Simulation summary

crystal	symmetry	case	method	result
AlB2-type TiB<sub>2</sub>	P6/mmm	point defect Li<sub>Ti</sub>, 1 out of 8	DFT-r2SCAN	length of lattice vector a 3.020 Å; lattice parameter c 3.237 Å; mean dopant-site bond length (CN = 12) 2.383 Å; relative change in mean atomic volume 0.122 %
Sr3CaZn2	P4/mmm	(110) surface, 8.2 Å film	optB88-vdW	vacuum work function 1.4 eV